Computed values

Q: What does r²SCAN give for a neutral missing Ge atom (site 2 of 5) in trigonal Ge5 Si1 Sn6 (No. 156) (supercell of 36 atoms)?
A: The mean outward relaxation of the nearest neighbours around the defect is -0.506 Å and the maximum atomic displacement in the host lattice is 2.097 Å.

Task: estimate the mBEEF result for a substitutional Ga impurity at the Zn site (site 2 of 3) in orthorhombic Al3 In1 Sr2 Zn4 (No. 21) (1-in-12 replacement) (remark: doubtful: it includes the strain energy of another functional's geometry).
Answer: substitution energy -0.4 eV

Q: What does optB88-vdW give for a substitutional Bi impurity at the Se site (site 4 of 6) in trigonal Hf3 S2 Se6 Ti1 (No. 156) (1-in-18 replacement) (remark: doubtful: it includes the strain energy of another functional's geometry)?
A: The substitution energy is 2.9 eV.

Q: What does LDA give for a substitutional Nb impurity at the Ta site (site 3 of 5) in trigonal C1 N6 Ta5 W2 (No. 156) (doped with 20% niobium)?
A: The electronic DOS in a window of about ±0.4 eV centered on the Fermi energy is 0.311 states/eV per atom.